According to DFT (r2SCAN), MnGaGe (space group P4/nmm) (-1% biaxial strain in the (001) plane) has a net magnetization of 0.77 μB per atom. In the lab, unstrained MnGaGe (Cu2Sb type, P4/nmm) shows a saturation moment per atom of 0.553 μB.
At the WC level, Os$_{2}$Co$_{3}$Ge (space group #164) (in the unit cell of Fe$_{2}$Co$_{3}$Ge) shows a net magnetization of 0.05 μB per atom.
According to DFT (r2SCAN), KNaMnH$_{6}$ (space group #119) has a net magnetization of 0.33 μB per atom.
At the HISS level, Ba$_{2}$UMnS$_{6}$ (space group #225) (uniaxial strain ε = +1.5% along [110]) shows a net magnetization of 0.50 μB per atom.
At the hybrid DFT (HSE06) level, SrCaIrGaO$_{6}$ (space group #8) (uniaxial strain ε = -1% along [001]) shows a net magnetization of 0.20 μB per atom.
According to DFT (PBEsol), Fe7Ni (space group Pmmm) (-0.75% biaxial strain in the (001) plane) has a net magnetization of 2.11 μB per atom.
According to WC, Cr$_{2}$CoGe (space group #216) (remark: doubtful) has a net magnetization of 0.26 μB per atom.
At the DD-r2SCANH level, RbMnSb (space group #129) shows a net magnetization of 0.00 μB per atom.